Computed values

| Crystal | Symmetry | Case | Functional | Remark | Computed energy band gap [eV] |
|---|---|---|---|---|---|
| Ba2InSnP | P21/m | - | PBEsol0 | doubtful | 0.7 |
| TlNbF8 | #38 | at the lattice parameters of ScNbF8 | DD-r²SCANH | - | 6.0 |